Calculated properties

According to rev-vdW-DF2//r2SCAN+rVV10, HfCl4 adsorbed on a full inhibitor layer of 1,3-dimethylimidazol-2-ylidene (bound by IMe + H* → C5H9N2*; 0.8 per nm²) on amorphous HfO2 surface with an OH density of 6.7 nm⁻² (surface cell area 1.19 nm²) (remark: not checked against measurements; one patch of a glass that a learned potential made) has a molecular adsorption energy (negative if bound) of -2.82 eV.